Sc3Au4In in P4/mmm | r²SCAN | DOS(E$_F$): 0.49 per eV per atom
V$_5$Ge$_2$Si in I4/mcm | r²SCAN | DOS(E$_F$): 0.46 per eV per atom
Y3Mn2Ge7 in Cmmm | r²SCAN | DOS(E$_F$): 0.43 per eV per atom
Te$_3$Se in Im$\bar{3}$m | r2SCAN+rVV10 | DOS(E$_F$): 0.53 per eV per atom
Sc$_4$Mg$_3$Co in P4/mmm | r²SCAN | DOS(E$_F$): 0.57 per eV per atom
Mg$_4$AuSn in Pnma | r²SCAN | DOS(E$_F$): 0.34 per eV per atom
Zr$_5$Bi$_3$S in P6$_3$/mcm | r²SCAN | DOS(E$_F$): 0.46 per eV per atom
Ti$_4$Nb$_2$Mn in C2/m | r²SCAN | DOS(E$_F$): 1.11 per eV per atom
V3Zn3C in Fd-3m | r²SCAN | DOS(E$_F$): 0.32 per eV per atom
Sc$_6$AgTe$_2$ in P$\bar{6}$2m | r²SCAN | DOS(E$_F$): 0.90 per eV per atom
Sc$_4$Ir$_3$Zn in I4/mmm | r²SCAN | DOS(E$_F$): 0.39 per eV per atom
Ir$_6$InB$_5$ in C2/m | r²SCAN | DOS(E$_F$): 0.35 per eV per atom
VMo3Ga2C2 in P3m1 | r²SCAN | DOS(E$_F$): 0.53 per eV per atom
Zr3Ti2Rh3 in Immm | r²SCAN | DOS(E$_F$): 0.78 per eV per atom
AgAu$_6$Al$_2$ in Amm2 | r²SCAN | DOS(E$_F$): 0.22 per eV per atom
Ni$_3$Cu$_3$Zn in P6$_3$/m | r²SCAN | DOS(E$_F$): 0.54 per eV per atom